Simulation summary

Crystal  System  Functional  Remark  Vertical level above valence band of 4H-SiC (charge +2 to +1) [eV]  Relaxation energy after the vertical transition (charge +2 to +1) [eV]  Vertical level above valence band of 4H-SiC (charge +1 to +2) [eV]  Relaxation energy after the vertical transition (charge +1 to +2) [eV]  Mass-weighted displacement ΔQ between the charge states (+2/+1) [amu^½ Å]
C vacancy near the interface of a SiO2 layer on 4H-SiC(1-100)  1.2 Å past interface 2 into 4H-SiC, position bonded to 4 silicon atoms  HSE06  one site in one model; a metastable level; not converged with the cell's size; this method missed its lab check; includes rebonding  2.43  1.04  -0.11  1.50  8.7